Computed values

According to TASK, a thin film exposing the (001) face of NiHfSc (~8 Å thick, indexed on the ordered crystal's axes, outermost Sc replaced by Lu) (remark: doubtful: the average over energy may be far from the value at the Fermi level itself, and can even change the other way) has a density of states within about 0.2 eV of the Fermi level of 0.926 states/eV per atom.